{"formula": "elementary step Mo(acac)2* + O* → Mo(CH3C(O)CHC(CH2)O)(acac)* + OH* over Mo(111)", "case": "acac: acetylacetonate", "xc": "optB88-vdW//rev-vdW-DF2", "remark": "this method puts whole depositions too far uphill", "reaction energy relative to isolated adsorbed species, without coadsorbate interactions [eV]": 0.34}
{"formula": "ScAl", "sg": "Pm-3m", "case": "Au diffusion by exchange with a vacancy, on Al's site, paired with a vacancy of Al", "xc": "RPBE on r²SCAN geometries", "remark": "the same calculation in r2SCAN missed its lab check; the whole cell distorts, so it may depend on the cell's size; an upper bound", "diffusion activation energy at constant vacancy concentration [eV]": 2.27}
{"formula": "titanium aluminide", "sg": "P4/mmm", "case": "Ar at a vacancy trap on the Ti sublattice, Ar next to 4 Ti and 8 Al, including the vacancy's formation, Ar taken from Ar gas, removed Ti referred to the pure element", "xc": "r²SCAN+rVV10 on rescaled r²SCAN geometries", "remark": "not checked against measurements; run without spin, though r2SCAN would give the crystal moments", "energy of solution ΔE_sol (ZPE not included) [eV]": 6.26, "solution energy with zero-point vibrational energy (ZPVE) evaluated at the r2SCAN level [eV]": 6.29}
{"formula": "gaseous W(OH)4", "case": "name: tetrahydroxotungsten", "xc": "G0W0@ωB97X-D3(BJ)//ωB97X-D3(BJ)", "remark": "not checked against measurements", "binding energy of occupied level 7, counted from the highest, with levels of like energy grouped [eV]": 14.2, "binding energy of occupied level 8, counted from the highest, with levels of like energy grouped [eV]": 16.2, "binding energy of occupied level 9, counted from the highest, with levels of like energy grouped [eV]": 16.6, "binding energy of occupied level 10, counted from the highest, with levels of like energy grouped [eV]": 18.2, "binding energy of occupied level 11, counted from the highest, with levels of like energy grouped [eV]": 30.4, "binding energy of occupied level 12, counted from the highest, with levels of like energy grouped [eV]": 30.9}
{"formula": "amorphous ternary oxide containing indium and gallium in a mole ratio of 1 to 5", "case": "Ga atom (bonded to 4 O; to 5 O without the defect; 3.02 Å from the defect) at an O vacancy (charge +2; the missing O was bonded to 1 In and 2 Ga; nearest metals Ga at 1.7 Å, Ga at 2.3 Å, In at 2.5 Å, Ga at 3.0 Å and Ga at 3.2 Å)", "xc": "HSE06 on r²SCAN geometries", "remark": "such values missed their lab check; a learned potential made the glass; the sign means little, as η is near 1", "C_Q(⁷¹Ga) [MHz]": 14.8}
{"formula": "gas-phase proton-transfer reaction GeCl4 + HBr → GeBrCl3 + HCl", "xc": "ωB97M-V//ωB97X-D3(BJ)", "remark": "this method missed its lab check on activation energies", "298 K activation enthalpy for the singlet channel measured from the separated-reactant asymptote [kJ mol⁻¹]": 137.0}
{"formula": "N2O adsorbed on Ru(0001) with an O precoverage of 9.8 nm⁻²", "case": "1.02 nm² cell", "xc": "optB88-vdW//rev-vdW-DF2", "remark": "the same calculation in rev-vdW-DF2 missed its lab check on clean surfaces; an adsorbed state may be short-lived", "E_ads − E_ads(clean surface), positive if weaker [eV]": 0.49}
{"formula": "near-interface N_O in an a-Al2O3/a-InGaZn4O7 stack", "case": "6.4 Å into the amorphous InGaZn4O7 from interface 1, at a site bonded to 1 Ga + 1 In + 2 Zn, Fermi level at the VBM of amorphous InGaZn4O7, against N2 molecules and O2 molecules", "xc": "HSE", "remark": "one site in one model; not checked against measurements", "formation energy of the defect with charge q = 0 [eV]": 4.66, "formation energy of the defect with charge q = -1 [eV]": 5.59}
{"formula": "gaseous Sn(OH)(iPr-amd)", "case": "name: (N,N'-diisopropylacetamidinato)(hydroxo)tin", "xc": "r²SCAN-D4//ωB97X-D3(BJ)", "remark": "not checked against measurements; the ion is at best metastable", "vertical electron detachment energy of the anion [eV]": 0.97}
{"formula": "Ir(111) (clean surface)", "case": "Cl atom (in Cl4W; bonded to W) of the adsorbed product of the step WCl5 → WCl4* + Cl*, coverage 0.98 per nm²", "xc": "PBEsol ΔSCF on r²SCAN+rVV10 geometries", "remark": "its lab check passed, but had no case like this; the product may have lower forms", "Cl 2p3/2 binding energy (referenced to the Fermi level, calibrated to one measured line) [eV]": 198.29}
{"formula": "clean silicon (111)-2×2 with adatoms", "case": "band of the Si-Si stretch of SiH bonded to two Cl and Si (mixed with the symmetric Si-Cl stretch of Cl bonded to Si; motion of the slab's own bonds; one mode per cell) at the reacting site after the step SiH2Cl2(g) → SiHCl2* + H* (at an adatom and the nearest rest atom (bare Si and bare Si)), 1.5 nm² cell", "xc": "rev-vdW-DF2", "remark": "the product may have lower forms; less sure, as it couples to atoms that were held", "harmonic vibrational frequency [cm-1]": 431}
{"formula": "amorphous ternary oxide containing indium and gallium in a mole ratio of 2 to 1", "case": "O atom (bonded to 4 In; 3.37 Å from the defect) at an O vacancy with one H 2.6 Å away (charge -1; as H on metal; the missing O was bonded to 2 In and 1 Ga; the metals nearest to the vacant site are In at 1.4 Å, In at 1.9 Å, Ga at 2.2 Å, In at 3.4 Å and In at 3.4 Å)", "xc": "HSE06 on r²SCAN geometries", "remark": "such values missed their lab check; a learned potential made the glass; metals trap two of the electrons, and in HSE06 such forms are almost never as stable as charge +1", "¹⁷O quadrupole coupling C_Q (eQV_zz/h) [MHz]": 2.21}